Computed values

(110)-oriented CaZn surface in Pm$\bar{3}$m, film 5.1 angstroms in thickness by rev-vdW-DF2 -> density of states N(E) averaged over approximately E$_{F}$ ± 0.2 eV 0.778 states/eV per atom